Calculated properties

Pd2In3 in P-3m1, no. 164 (r2SCAN-relaxed structure) was studied in PBEsol, where its product ρλ of resistivity and mean free path (constant mean free path, along a) equals 13.1 ×10⁻¹⁶ Ω m², its product ρλ of resistivity and mean free path (constant mean free path, along c) equals 19.4 ×10⁻¹⁶ Ω m² and its product ρλ of resistivity and mean free path (constant mean free path, from the conductivity's mean over directions) equals 14.7 ×10⁻¹⁶ Ω m². The etch step (*Si)(*SiH)2SiH + HBr(g) → (*Si)(*SiH)2SiBr + H2(g) (HBr replacing H) on Si(110), with one H on each top Si atom (1.25 nm² cell) was studied in r2SCAN+rVV10 (remark: this method missed its lab check on barriers; includes a rearrangement after desorption), where its overall barrier (largest rise from any state to a later one, desorption included) equals 1.21 eV. Al(C2H5)I* -> Al(C2H5)* + I* on γ-TiAl(110) with Al termination was studied in r2SCAN+rVV10//rev-vdW-DF2 (remark: the same calculation in rev-vdW-DF2 missed its lab check; the slab's lower magnetic state isn't used), where its activation barrier from the adsorbed reactant equals 0.05 eV. Within r2SCAN, Fe(Au) in Au (remark: a doubtful electronic state; the same calculation in PBEsol missed its lab check) is found to have an isotropic principal value of the elastic dipole (positive if it expands the crystal) of -3.3 eV. the reaction HF + Si(OH)(GeH3)3 → SiF(OH)(GeH3)2 + GeH4 in aqueous solution (1 mol dm⁻³ in pure water, undissociated forms, no explicit solvent) was studied in ωB97M-V/C-PCM//B3LYP-D4 (remark: checked against only a few measurements), where its Gibbs energy of reaction at 25 °C equals -119.8 kJ/mol. MoCl5 adsorbed on amorphous SiO2 with 4.1 OH/nm² (in-plane cell area 1.45 nm², pressure of the gas 10 Pa) was studied in transition-state theory on optB88-vdW//r2SCAN+rVV10 (remark: not checked against measurements; one patch of a glass that a learned potential made; the slab has a lower form), where its log10 of the equilibrium fractional coverage by the intact molecule, ignoring reactions (250 °C) equals -3.2. Within one-shot HSE06 on r2SCAN+rVV10 orbitals and geometries, a free-standing (100) film of 8 cation layers cut from anatase (I41/amd) TiO2 (at -2% biaxial strain, bare) (remark: not checked against measurements; the k-mesh can miss a band edge) is found to have an ionisation energy (mean of both faces) of 8.07 eV. Within r2SCAN, the 9 O atoms (those within 4 Å of the defect) at an O vacancy (charge +2; the missing O was bonded to 1 In and 2 Zn; nearest metals In at 2.3 Å, Zn at 2.5 Å, Zn at 2.8 Å, Ga at 3.2 Å and Ga at 3.4 Å) in underdense amorphous InGaZnO4 of density 4.75 g/cm³ (remark: not checked against measurements; a learned potential made the glass; without the cell's charged background, about 0.2 eV higher per unit of positive charge) is found to have a mean initial-state O 1s binding-energy shift (relative to the same atoms without the defect) of 0.68 eV. As(Zr) in monoclinic ZrO2 (charge 0, spin 1/2, about C1 symmetry, nucleus: O with 1 As at 1.78 Å and 2 Zr at 2.18 to 2.25 Å, 1.78 Å from the atom with the most spin) was studied in HSE06 (remark: this charge is never the stable one), where its principal ¹⁷O hyperfine value (smallest in size) equals -22.5 MHz, its principal ¹⁷O hyperfine value (middle in size) equals -23.2 MHz, its principal ¹⁷O hyperfine value (largest in size) equals -70.0 MHz and its core-polarization part of the isotropic ¹⁷O hyperfine coupling equals 12.2 MHz. Pt(Ga) in CuAu-I ordered InGaAs2 in P-4m2, no. 115 (spin-polarized, total moment 0 μB at charge state +1 and 1 μB at charge state 0) was studied in HSE06 (remark: the spin is unsure; such values missed their lab check), where its relaxation energy (charge +1, from the geometry of charge 0) equals 0.08 eV, its Huang Rhys factor (charge +1, from the geometry of charge 0) equals 5.4, its effective phonon energy (charge +1, along the +1/0 configuration coordinate) equals 12 meV, its relaxation energy (charge 0, from the geometry of charge +1) equals 0.08 eV, its Huang Rhys factor (charge 0, from the geometry of charge +1) equals 5.7 and its effective phonon energy (charge 0, along the +1/0 configuration coordinate) equals 13 meV. Within ωB97M-V//ωB97X-D3(BJ), the gas-phase dissociation CoMe(CO)3⁺ → Co(CO)3⁺ + CH3 (remark: not checked against measurements; far from the other functionals; the double hybrid and the other functionals disagree) is found to have a dissociation energy at 0 K of 1.42 eV. A free-standing 0.45 nm diameter [010] nanowire of TiSi in Pnma (4 atoms per repeat, as Ti2Si2, 300 K, current along the wire) was studied in PBEsol on rescaled r2SCAN geometries (remark: not checked against measurements; a lower magnetic state may have been missed), where its ballistic conductance (Fermi level shifted by -0.2 eV) equals 2.07 G₀, its ballistic conductance (Fermi level shifted by -0.1 eV) equals 2.29 G₀, its ballistic conductance (Fermi level shifted by +0.1 eV) equals 1.70 G₀ and its ballistic conductance (Fermi level shifted by +0.2 eV) equals 2.28 G₀.